DFT results

Σ97 (5 5 12)[1-10] symmetric tilt grain boundary in bcc Ta
functional: r²SCAN
remark: not checked against measurements
ideal work of cleavage of the bulk crystal on the GB planes: 5.84 J/m2